DFT results

Crystal	Case	Method	Remark	log10 of the uptake rate ratio of Ru(0001) to SiO<sub>2</sub> at 150 °C
clean ruthenium (0001) versus OH-terminated amorphous SiO<sub>2</sub> (4.1 OH/nm²)	initial uptake of RuO4 after the inhibitor acetic acid (100 Pa; a full layer wherever it stays), at 10 Pa precursor	transition-state theory on rev-vdW-DF2//r²SCAN+rVV10 (no better than guessing on published processes)	this method missed its lab check on sticking probabilities; first steps on ideal surfaces, not a film's selectivity; one patch of a glass that a learned potential made; the slab has a lower form; this approach missed its lab check on selectivity; uptake on Ru(0001) is rough	6.4